Calculated properties

According to HISS, cubic Y3GaO (Pm-3m, #221) has a polycrystalline Poisson's ratio ν (Hill average) of 0.260, a polycrystalline longitudinal sound velocity of 5.341 km s⁻¹, a transverse elastic wave velocity in the polycrystal of 3.044 km s⁻¹ and a Debye temperature (elastic) of 367.9 K.